WV12Si3 (space group Pmmm) | DFT (r2SCAN) | interband ε2 (3 eV) 20 | interband ε2 (5 eV) 10
Ni3Sc (space group P6_3/mmc) | DFT (r2SCAN) | absorption of a small sphere in water (400 to 700 nm) 14 μm²/μm³ | absorption of a small sphere in water (700 to 1350 nm) 3.1 μm²/μm³